revTPSS predicts that Sr2CaSSe2 [No. 15] (remark: doubtful: it includes the strain energy of another functional's geometry) has an energy of mixing from Sr3SSe2 and Ca3SSe2 in the Immm structure of 12.50 meV/atom.